First-principles data

Calculations on FeCo3N (space group Pm-3m) (+2.4% uniaxial strain along [110], other dimensions held) with DFT (PBEsol) yield a mean distance to the nearest neighbour of 2.004 Å, a shortest distance from N to its first shell of neighbours of 1.843 Å and a longest distance from N to its first shell of neighbours of 1.865 Å.